Calculated properties

| Crystal | Symmetry | Theory | Mass per unit volume [g/cc] | Energy relative to competing phases [meV per atom] | Atomization energy per atom [eV/atom] | D(E_F) [per eV per atom] |
|---|---|---|---|---|---|---|
| orthorhombic BaRh | Cmcm | r2SCAN | 6.56 | 8 | 3.94 | 0.62 |